DFT results

Compound, Space group, System, Theory, Result
Ba2LuSi2O2S4F3, P4/mmm, "gap: HSE06, wavelength: 589, thickness: 500", r2SCAN with independent particles and HSE06's gap, abs. coeff. (589 nm) 0.00 per μm; photovoltaic efficiency limit for an absorber thickness of 500 nm 0.0 %; high-frequency dielectric constant ε_∞ in the independent-particle approximation 3.32; Abbe value 30.3
Y4HfNb2O12, C2/m, "gap: HSE06, wavelength: 589, thickness: 500", r2SCAN with independent particles and HSE06's gap, abs. coeff. (589 nm) 0.00 per μm; photovoltaic efficiency limit for an absorber thickness of 500 nm 3.1 %; high-frequency dielectric constant ε_∞ in the independent-particle approximation 4.51
K16PdTi15S40, P1, "gap: own, wavelength: 589, thickness: 500", r2SCAN with independent particles and r2SCANh's gap, abs. coeff. (589 nm) 2.40 per μm; photovoltaic efficiency limit for an absorber thickness of 500 nm 29.7 %; high-frequency dielectric constant ε_∞ in the independent-particle approximation 6.59
LiCa6Co(SeO3)8, I-4, "gap: HSE06, wavelength: 589, thickness: 500", r2SCAN+U with independent particles and HSE06's gap, abs. coeff. (589 nm) 0.12 per μm; photovoltaic efficiency limit for an absorber thickness of 500 nm 12.7 %; high-frequency dielectric constant ε_∞ in the independent-particle approximation 3.14
Cs3VMo2(SO4)6, P-3, "gap: HSE06, wavelength: 589, thickness: 500", r2SCAN+U with independent particles and HSE06's gap, abs. coeff. (589 nm) 0.00 per μm; photovoltaic efficiency limit for an absorber thickness of 500 nm 3.6 %; high-frequency dielectric constant ε_∞ in the independent-particle approximation 2.78
CaCdBe(SO4)F4, I-4m2, "gap: HSE06, wavelength: 589, thickness: 500", r2SCAN with independent particles and HSE06's gap, abs. coeff. (589 nm) 0.00 per μm; photovoltaic efficiency limit for an absorber thickness of 500 nm 0.0 %; high-frequency dielectric constant ε_∞ in the independent-particle approximation 2.41; Abbe value 87.5
K7La5H2O10, C2/m, "gap: HSE06, wavelength: 589, thickness: 500", r2SCAN with independent particles and HSE06's gap, abs. coeff. (589 nm) 0.00 per μm; photovoltaic efficiency limit for an absorber thickness of 500 nm 0.0 %; high-frequency dielectric constant ε_∞ in the independent-particle approximation 3.25; Abbe value 32.5